Computed values

BaCoGe [#129]; DFT-PBEsol; incompressibility: 25 GPa
(11-20) Sr$_2$CN$_2$F$_2$ surface [#164], 8.0 Å film; DFT (LDA); IP: 4.4 eV
Au8Ag [I4/mmm], (110) surface, 6.1 Å film; DFT-r2SCAN; calculated energy gap: 0.0 eV
Pd$_2$CuAl [#47]; HSEsol; incompressibility: 178 GPa
Ti2NbCo6Pt3 [Pm], Cu substituting for Pt (next to 8 Co, 2 Nb and 2 Ti), 1 in 6; DFT-r2SCAN (remark: doubtful: the cells may be in different spin or electronic states, so their differences needn't come from the stated change); substitutional energy: -0.2 eV
Ti2CN [P-1], Si substituting for C (site 1 of 2), 1 in 6; DFT-PBEsol; electronic density of states near the Fermi level (within about 0.4 eV): 0.338 states/eV per atom
Ir$_7$Co [#225], Rh substitutional on Co (RhCo), 1 in 4; DFT (LDA); electronic density of states near the Fermi level (within about 0.4 eV): 1.156 states/eV per atom; spin polarization near the Fermi level: 2.60 %; maximum local spin moment: 0.587 Bohr magnetons
Zr6FeSn2 [P-62m], neutral Sn interstitial, 27-atom cell, from the pure elements; DFT-HSE06 (remark: doubtful: it includes the strain energy of another functional's geometry); formation energy: 1.7 eV
PtTe$_2$ (platinum ditelluride) [#164]; MVS; electronic density of states near the Fermi level (within about 0.4 eV): 0.305 states/eV per atom
CoSeS [P213], Te substituting for S, 1 in 8; DFT-r2SCAN; cell length a: 5.689 angstrom; average distance from the impurity site to the 4 nearest atoms: 2.483 angstrom; lattice volume change on a per-atom basis: 3.132 %
Sc5SeS5 [P-1], (010) surface, 16.4 Å film; WC (remark: doubtful: it includes the strain energy of another functional's geometry); surface energy: 1.6 J m⁻²
MgAu$_6$ [#123], neutral vacant Au site (VAu) (12-fold site), 28-atom cell, Mg-rich; DFT-HSE06 (remark: doubtful: it includes the strain energy of another functional's geometry); formation energy: 0.3 eV
ScCu$_6$O$_8$ [#225], neutral Cu interstitial ($\mathrm{Cu_{i}}$), 60-atom cell; HISS; electronic density of states near the Fermi level (within about 0.4 eV): 0.324 states/eV per atom
alpha-arsenic telluride, Nb substitutional on As (NbAs) (3-fold site), 1 in 12; PBEsol+DMFT; max. long-lived d moment (PM state): 0.660 Bohr magnetons; maximum equal-time d-shell moment: 1.841 Bohr magnetons
ZrSeTe [#8]; DFT (LDA); electronic density of states near the Fermi level (within about 0.4 eV): 0.272 states/eV per atom
(001) Rb$_2$K$_2$OBr$_2$ surface [#139], 8.6 Å film; DFT-r2SCAN; IP: 2.5 eV
RuCo$_2$Ni$_2$RhAl$_6$ [#25]; HISS (remark: doubtful); ΔH$_{mix}$ relative to RuCo$_2$Ni$_3$Al$_6$ (Pmm2) and RuCo$_2$Rh$_3$Al$_6$ (Pmm2): -18.12 meV atom⁻¹
(100) ordered InGaS$_{2.5}$Se$_{0.5}$ surface [#5], 18.6 Å film; DFT-HSE06 (remark: doubtful: two programs disagree under PBEsol); surface energy: -0.1 J m⁻²
ordered Sn$_{0.375}$Ge$_{0.375}$Si$_{0.25}$ [#6]; DFT-r2SCAN; cell length a: 7.310 angstrom; b-axis lattice constant: 4.206 angstrom; lattice parameter c: 14.01 angstrom
ordered SrZn$_{0.25}$Hg$_{0.75}$O$_2$ [#166]; DFT-r2SCAN; electron effective mass m*: 0.61 mₑ
(010) IrSb$_2$ surface [#14], 9.8 Å film; MACE-MPA-0+D3(BJ) (machine-learned potential); surface energy: 1.5 J m⁻²
Fe2PtB2 [P4/mbm]; SevenNet-l3i5 (machine-learned potential); Voigt–Reuss–Hill shear modulus: 48.89 GPa; Hill-averaged Young's modulus: 138.6 GPa; elastic stiffness c11: 404.6 GPa; elastic stiffness c12: 275.9 GPa; elastic stiffness c13: 243.9 GPa; elastic stiffness c33: 281.8 GPa
Sc$_4$Hf$_4$BiAs$_3$ [#107]; DFT-r2SCAN; calculated energy gap: 0.0 eV
MgZnSe2 [Cm], Al substituting for Zn (site 1 of 2), under +0.8% of biaxial strain in the (10-10) plane ({211} on the underlying cubic axes), 1 in 8; DFT-HSE06; calculated largest energy gap near the Fermi level: 2.403 eV; calculated energy of the lowest unoccupied state relative to the highest occupied state: 0.000 eV